DFT results

* TiRu6Al5 (Cmmm, orthorhombic): optPBE-vdW ΔE_f -0.69 eV atom⁻¹
* BaPb2Te3 (P-3m1), -0.5% biaxial strain in the (0001) plane: GLLB-SC harmonic average of the effective mass of holes over crystal directions 0.343 mₑ